Simulation summary

We ran r2SCAN meta-GGA on an oxygen–beryllium divacancy (V_O–V_Be) in wurtzite BeO (space group #186) (charge state 0) and found that its mean QTAIM charge q(Be) of 2 atoms 3.3 Å from the centre of the defect is 1.72 e and its mean QTAIM charge q(O) of 2 atoms 3.4 Å from the centre of the defect is -1.73 e.